DFT results

1. Li2MgBr4 (No. 65), Li_Mg, in the growth that favours it most: r²SCAN with HSE06 band edges (remark: further charges may be stable) formation energy with Fermi level at valence band top (charge 0) 1.42 eV, formation energy with Fermi level at valence band top (charge -1) 2.92 eV
2. InAlSb2 (I-42d), Fe on In's site, in the growth that favours it most: r²SCAN+rVV10 with HSE06 band edges formation energy with Fermi level at valence band top (charge +1) 2.08 eV, formation energy with Fermi level at valence band top (charge 0) 1.43 eV, formation energy with Fermi level at valence band top (charge -1) 1.94 eV, formation energy with Fermi level at valence band top (charge -2) 3.27 eV, formation energy with Fermi level at valence band top (charge -3) 5.53 eV